{"compound": "adatom of Al on the S face of free-standing Janus 2H-WSSe monolayer", "method": "DFT-HSE06", "remark": "such sites, shapes and spins missed their lab check", "Al atom height h relative to the outer atomic plane of the sheet at charge -1 [Å]": 1.80, "Bader charge on Al (q = -1) [e]": 0.91}